bare (100) face of W, recoil ejection of W from the surface, kick 25° from the outward normal at a random open azimuth to the outermost W atom with 9 W-W bonds to the surface, 0.80 nm² cell at 0 K, single trajectory after a 13.4 eV recoil
functional: r²SCAN molecular dynamics
backward pull on the W atom 17.44 fs into the trajectory: 3.44 eV/Å
backward pull on the W atom 32.99 fs into the trajectory: 3.23 eV/Å
backward pull on the W atom 49.53 fs into the trajectory: 3.06 eV/Å
backward pull on the W atom 70 fs into the trajectory: 2.92 eV/Å
backward pull on the W atom 94.9 fs into the trajectory: 2.37 eV/Å
backward pull on the W atom 121.36 fs into the trajectory: 2.05 eV/Å